Sc7Au2Se2 (Imm2) by DFT-r2SCAN → mean Bader charge (Sc) 1.35 e, mean Bader charge (Au) -3.00 e, mean Bader charge (Se) -1.72 e
orthorhombic SrCaAgTe3 (strontium calcium silver telluride) (Cmcm, no. 63) by r2SCAN+rVV10 → mean Bader charge (Ag) 0.00 e, mean Bader charge (Sr) 1.49 e, mean Bader charge (Ca) 1.45 e, mean Bader charge (Te) -0.98 e
NaMn(CN)3 (R-3) by DFT-r2SCAN → mean Bader charge (Na) 0.90 e, mean Bader charge (Mn) 1.44 e, mean Bader charge (C) 0.80 e, mean Bader charge (N) -1.58 e
Nb6FeIr (Pm-3) by DFT-r2SCAN → mean Bader charge (Nb) 0.52 e, mean Bader charge (Fe) -0.89 e, mean Bader charge (Ir) -2.25 e
monoclinic SrAg2PdF6 (strontium silver palladium fluoride) (P21/c, no. 14) by DFT-r2SCAN → mean Bader charge (Ag) 0.76 e, mean Bader charge (Sr) 1.73 e, mean Bader charge (Pd) 1.09 e, mean Bader charge (F) -0.72 e
cubic N3OTi4 (Pm-3m, no. 221) by DFT-r2SCAN → mean Bader charge (Ti) 1.78 e, mean Bader charge (O) -1.49 e, mean Bader charge (N) -1.88 e
tetragonal intermetallic CsTlPbBi2 (I-4m2, no. 119) by r2SCAN+rVV10 → mean Bader charge (Cs) 0.71 e, mean Bader charge (Tl) -0.01 e, mean Bader charge (Pb) 0.15 e, mean Bader charge (Bi) -0.42 e
Rb8Pt3O8 (C2/m) by r2SCAN+rVV10 → mean Bader charge (Rb) 0.83 e, mean Bader charge (Pt) 0.61 e, mean Bader charge (O) -1.06 e
orthorhombic intermetallic La2Pt2Cu (Immm, no. 71) by DFT-r2SCAN → mean Bader charge (La) 1.43 e, mean Bader charge (Pt) -1.32 e, mean Bader charge (Cu) -0.22 e
monoclinic Sc5MgP6 (scandium magnesium phosphide) (C2/m, no. 12) by DFT-r2SCAN → mean Bader charge (Sc) 1.72 e, mean Bader charge (Mg) 1.68 e, mean Bader charge (P) -1.71 e
Cs2AmO4 (I4/mmm) by DFT-r2SCAN → mean Bader charge (Cs) 0.85 e, mean Bader charge (Am) 2.52 e, mean Bader charge (O) -1.06 e
tetragonal CuOPmS (P4/nmm, no. 129) by DFT-r2SCAN → mean Bader charge (Pm) 2.10 e, mean Bader charge (Cu) 0.43 e, mean Bader charge (O) -1.37 e, mean Bader charge (S) -1.16 e